alpha-Bi2O5Se | r²SCAN | refractive indices for light polarised (along a) 2.127 | refractive indices for light polarised (along b) 2.183 | refractive indices for light polarised (along c) 2.250